Simulation summary

Formula; Space group; System; Method; Remark; Result
Ta2IrAl3; P63/mmc; -; r²SCAN+D3(BJ)-ATM+SOC; -; density of states within about 0.4 eV of the Fermi level 0.476 states/eV per atom
YHfCoAs2; P63mc; neutral As-on-Co antisite, 30-atom cell; vdW-DF2; doubtful: the moment doesn't fit the electron count, so bands are partly filled on this k-mesh; "net spin moment of the cell 0.962 μB; largest spin moment on one atom 0.423 μB"
Mg3Y3PtCuAl; P3; neutral Y vacancy, 27-atom cell; PBEsol; -; density of states within about 0.4 eV of the Fermi level 0.726 states/eV per atom
A15 Cr3Rh; Pm-3n; ruthenium-for-rhodium substitution (RuRh), 1 of 8 replaced; optB88-vdW; -; density of states within about 0.4 eV of the Fermi level 1.459 states/eV per atom
Ba4AsBr5; Immm; (100) slab, t_film = 7.3 Å; r²SCAN+rVV10; -; work function 2.91 eV
CaRuRhAs2; I-4m2; -; r2SCAN; -; density of states within about 0.2 eV of the Fermi level 0.360 states/eV per atom
Ni3AgSn3; Cm; (010) slab, t_film = 4.1 Å; r2SCAN; -; work function 4.52 eV
PtBiS; P213; (001) slab, t_film = 9.4 Å; HSEsol+SOC; doubtful: it includes the strain energy of another functional's geometry; surface energy 0.45 J/m²
Sc2GaAl2N5; R3m; neutral vacancy on the aluminum sublattice (VAl) (site 1 of 2), 40 atoms/cell; r2SCAN; doubtful; "net spin moment of the cell 2.969 μB; largest spin moment on one atom 0.477 μB"
SrNi4Ga2; I4/mcm; (101) surface, 5.2 Å film; PBEsol; -; work function 3.31 eV
Zr2Ni2In; Cmmm; -; r2SCAN; -; volume 17.6 Å³ per atom
Ca6Mg2O; Fm-3m; (111) slab, t_film = 11.7 Å; HISS; -; density of states within about 0.2 eV of the Fermi level 0.543 states/eV per atom
ScZrSi; P4/nmm; neutral vacancy on the silicon sublattice (VSi), 24 atoms/cell; vdW-DF2; -; density of states within about 0.4 eV of the Fermi level 0.923 states/eV per atom
Ag2SnSSe2; Cmc21; (010) slab, t_film = 7.2 Å; LDA; doubtful: it includes the strain energy of another functional's geometry; surface energy 0.21 J/m²
NaC2O2; P21/c; neutral C vacancy (site 1 of 2), 40-atom cell, from the pure elements; HSE06; doubtful: it includes the strain energy of another functional's geometry; formation energy 0.88 eV
BiBr3; P21/c; -; r²SCAN+D3(BJ); -; "lattice constant a 6.854 Å; lattice constant b 12.40 Å; lattice constant c 7.159 Å; density 5.219 g/cm³; mean distance to the nearest neighbour 2.875 Å; β of the conventional cell 110.2 °"